Computed values

Calculations on a neutral O-site vacancy (V(O)) (next to 1 Sb and 2 Zn) in schafarzikite-type ZnSb2O4 (28-atom simulation cell) with DFT-PBEsol (remark: doubtful) yield a calculated width of the largest electronic gap close to EF of 1.135 eV.

With PBEsol+D3(BJ), we obtain for zinc-blende GaP in F-43m a calculated width of the largest electronic gap close to EF of 1.477 eV and a calculated occupied-unoccupied gap of 1.477 eV. As measured, it has a band gap of 2.26 eV (zinc blende, indirect).